* K2NaSbO4 [P2/c, No. 13]: r²SCAN cell volume per atom 14.5 Å^3/atom
* AlTaN2 [P63mc, No. 186]: r²SCAN volumetric mass density 9.25 g cm⁻³, decomposition energy (negative if stable) 276 meV atom⁻¹, cohesive energy of the solid 6.50 eV atom⁻¹
* TlAl3V4O16 [R-3, No. 148]: r2SCAN+rVV10 ΔHf -2.51 eV atom⁻¹
* LaAl3C3 [P63/mmc, No. 194], (10-11) face: r²SCAN surface energy 1.50 J m-2
* Li2Ag8Pb5Mg5S20 [I-4, No. 82], (110) face: r²SCAN surface energy 0.40 J m-2
* BaCaAgIO6 [Pc, No. 7], (010) face: r²SCAN surface energy 0.65 J m-2
* zinc-blende BP [F-43m], (331) surface: r²SCAN (remark: may be polar) surface energy 2.41 J m-2
* BaPtAs2 [Cmcm, No. 63], (001) face: r²SCAN electron work function 3.43 eV
* TaS2Cl2 [C2/m]: r2SCAN+D4 compression modulus 28 GPa
* orthorhombic BiSbSe3 [Pnma]: r2SCAN+D4 shear modulus 14 GPa, Young's modulus 37 GPa
* Zn3W3O8 [P213]: r²SCAN total magnetic moment per atom 0.00 μB per atom
* Cs20Ag8BiAu2Ta9Te40 [F222, No. 22]: r2SCAN+rVV10 volumetric mass density 5.62 g cm⁻³, decomposition energy (negative if stable) 20 meV atom⁻¹, cohesive energy of the solid 3.59 eV atom⁻¹
* Na4MgAl2SnO8 [C2]: r²SCAN volumetric mass density 4.19 g cm⁻³, cohesive energy of the solid 4.91 eV atom⁻¹
* Cs2CaCl4 [I4/mmm, No. 139], (116) face: r²SCAN surface energy 0.23 J m-2
* Lu2OsAl3 [R-3m, No. 166], (11-23) face: r²SCAN surface energy 1.60 J m-2
* La4Cu2WO8Se2 [Ccce, No. 68]: r²SCAN cell volume per atom 16.5 Å^3/atom
* KCo3Al6P2 [P4mm, No. 99], spin polarisation off: r²SCAN volumetric mass density 3.69 g cm⁻³, cohesive energy of the solid 4.13 eV atom⁻¹, DOS(EF) 0.142 per eV per atom
* K2Na4Sr12O15 [P-3m1]: vdW-DF-cx ΔHf -2.42 eV atom⁻¹
* SrZn2P2 [P-3m1, No. 164]: r²SCAN high-frequency dielectric constant ε∞ (r2SCAN) 9.51
* Cu3Ga [I4/mmm, No. 139], element: Cu: r²SCAN average Cu 2p3/2 screening shift 0.06 eV
* MgAlTaWN4 [Pmn21, No. 31]: DD-r2SCANH with spin-orbit coupling calculated energy gap 1.34 eV
* Zn20BeS20 [P1, No. 1]: r2SCANh cell volume per atom 19.6 Å^3/atom
* LaBiO2Se [P4/mmm, No. 123]: r²SCAN high-frequency dielectric constant ε∞ (r2SCAN) 8.32
* NaLi2Mg2Hf4B10 [P3m1, No. 156], (0001) face: r²SCAN surface energy 0.17 J m-2